Calculated properties

| crystal | space group | method | lowest zone-center optical phonon frequency (negative if imaginary) [cm⁻¹] |
|---|---|---|---|
| FeNbSe₂ | #14 | rVV10 | 59.60 |